Calculated properties

- a-InGaZnO4 (cooling rate 270 K/ps), O atom (bonded to 1 In and 3 Zn; to 1 In and 2 Zn without the defect; 2.49 Å from the defect) at interstitial H (charge +1; as a hydroxyl; nearest metals Ga at 2.5 Å, In at 2.7 Å, Zn at 3.0 Å, In at 3.2 Å and Ga at 3.6 Å): r2SCAN meta-GGA (remark: such values missed their lab check; a learned potential made the glass) ¹⁷O QCC (C_Q) 3.41 MHz, EFG asymmetry parameter η 0.22